Simulation summary

Formula  Space group  Theory  Formation energy [eV/atom]
SrFe₂AsN  Cmcm, No. 63  DFT (r2SCAN)  -0.62
CaAu₂Ga₃  C2/m, No. 12  DFT (r2SCAN)  -0.48